{"formula": "CaB2O4", "sg": "C2/c, #15", "xc": "HSE06", "calculated least direct gap [eV]": 7.42}
{"formula": "MgNi(OH)6", "sg": "P1, #1", "xc": "r2SCAN+rVV10", "energy of formation [eV/atom]": -1.33}
{"formula": "Na5InS4", "sg": "P21/m, #11", "xc": "HSE06", "calculated least direct gap [eV]": 3.06}
{"formula": "LaY2In3", "sg": "P-3m1", "xc": "PBE", "density [g/cm³]": 6.48, "cohesive energy [eV/atom]": 3.76, "states at Fermi level [per eV per atom]": 0.57}